First-principles data

crystal & space group & functional & enthalpy of formation [eV per atom] \\
\hline
triclinic C₂₀H₁₅BrN₂OS & P1̄, no. 2 & r²SCAN+rVV10 & -0.02 \\
rhombohedral Y₂Cu₇ & R3̄m, no. 166 & r2SCAN meta-GGA & -0.19 \\
CeNiSn3 & Cmmm & r2SCAN meta-GGA & -0.53 \\
monoclinic Rb₂Cu₃F₈ & C2/m, no. 12 & r²SCAN+U & -2.22 \\